Q: What does r2SCAN give for Ho2OSeF2 [#176]?
A: The hole mass (in the ab plane) is 19 m_e and the hole mass (along c) is 0.37 m_e.

Q: What does r2SCAN+rVV10 give for LiPd(IO3)4 [#2]?
A: The hole mass (along [1−10]) is 18 m_e and the hole mass (at 15° from [111]) is 40 m_e.

Q: What does r2SCAN give for AuIrS2 [P2/c]?
A: The hole mass (at 21° from c) is 0.15 m_e, the hole mass (at 16° from [101]) is 0.93 m_e and the hole mass (along b) is 1.1 m_e.

Q: What does r2SCAN+rVV10 give for BaAuSbTe3 [#11]?
A: The hole mass (along b) is 0.29 m_e, the hole mass (along a) is 4.1 m_e and the hole mass (normal to the ab plane) is 22 m_e.